Calculated properties

* β-Si3N4(0001) with 6.0 OH and 6.0 NH per nm², bis(ethylcyclopentadienyl)ruthenium adsorbed on a full inhibitor layer of bis(dimethylamino)dimethylsilane (bound by SiMe2(NMe2)2 + H* → SiC4H12N* + C2H7N; 2.0 per nm²), less one molecule per cell,, 1.50 nm² cell: transition-state theory on rev-vdW-DF2//r2SCAN+rVV10 (remark: not checked against measurements; the slab has a lower form; with estimated vibrations) Arrhenius activation energy of molecular desorption (250 °C) 0.94 eV, log10 of the rate constant of molecular desorption in s⁻¹ (150 °C) 7.0, log10 of the rate constant of molecular desorption in s⁻¹ (250 °C) 9.2, log10 of the rate constant of molecular desorption in s⁻¹ (350 °C) 10.6
* clean tungsten (110) surface, Si2Cl6 adsorbed on a full inhibitor layer of aniline (bound by aniline → C6H6N* + ½ H2; 2.0 per nm²), less one molecule per cell,, 1.48 nm² supercell: transition-state theory on r2SCAN+rVV10 (remark: not checked against measurements; a better pose may have been missed; with estimated vibrations) Arrhenius activation energy of molecular desorption (400 °C) 0.66 eV, log10 of the prefactor of molecular desorption in s⁻¹ (400 °C) 16.9, log10 of the rate constant of molecular desorption in s⁻¹ (250 °C) 10.5, log10 of the rate constant of molecular desorption in s⁻¹ (400 °C) 11.9, log10 of the rate constant of molecular desorption in s⁻¹ (550 °C) 12.8